{"compound": "chalcopyrite GaAlN2", "method": "PET-MAD-S 1.6 (machine-learned potential)", "volume per atom [Å³/atom]": 11}
{"compound": "Ir4NiCu3", "space_group": "P2", "method": "DFT-LDA", "remark": "doubtful: it includes the strain energy of another functional's geometry", "formation enthalpy [eV atom⁻¹]": 0.2}